tetragonal Ba2FeTaO6 (barium iron tantalate) (P4/mmm) by r2SCAN+U => shear modulus μ 102 GPa, Young's modulus 254 GPa
orthorhombic La2YMgO5Cl (Pcca) by DFT-HSE06 => theoretical minimum direct energy gap 4.35 eV
monoclinic HgZnAs2P2(100) surface (P2_1/c) by DFT-r2SCAN => E_surf 0.29 J/m^2
monoclinic CuScTi4O10 (C2/m) by r2SCAN+U => mean atomic volume 12.4 Å3/atom
rhombohedral WB6O12 (R-3) by DFT-r2SCAN (remark: with most of the surface rearranged) => Wulff area fraction of the main facet family 89 %
SnClF2 (Cm) by r2SCAN+rVV10 => bulk modulus B 29 GPa
triclinic As23Se2S24Br23(20-1) surface (P1) by r2SCAN+rVV10 => E_surf 0.23 J/m^2
LaZr2N3 (P-3m1), (10-13) surface by DFT-r2SCAN => work function 2.12 eV
LuFeC2 (Amm2) by DFT-PBEsol => highest magnetic moment on any atom 0.80 μB, μ_0M_s 0.24 T, absolute spin polarisation at the Fermi level 25 %, energy gain of the FM state over the most stable alternative spin configuration 16 meV per magnetic atom
cubic PdAsP (P2_13) by DFT-r2SCAN => D_calc 6.92 g cm⁻³, decomposition energy ΔEd (compound minus competing phases) 47 meV/atom, crystal binding energy relative to isolated atoms 3.83 eV per atom, DOS at the Fermi level 0.05 per eV per atom
Ca5La2Ti8O24 (Pm), (100) surface by DFT-r2SCAN => E_surf 1.08 J/m^2
orthorhombic Li4SiO4 (lithium orthosilicate) (Cmcm) by DFT-r2SCAN => bulk modulus B 98 GPa
Ti2MoTe2S4 (P21/m), (001) surface by r2SCAN+rVV10 => E_surf 0.18 J/m^2
monoclinic Gd2W4O15 (P2_1/c) by r2SCAN+rVV10 => enthalpy of formation -2.72 eV per atom
orthorhombic MnAs2 (Pnnm) by DFT-r2SCAN => D_calc 6.12 g cm⁻³, DOS at the Fermi level 0.315 per eV per atom
triclinic BiW2Se3SBr2Cl (P1), As-on-Se substitution by r2SCAN+rVV10, against HSE06's band edges => min(ET − EV, EC − ET) for the deepest defect level 0.10 eV, acceptor CTL w.r.t. VBM 0.10 eV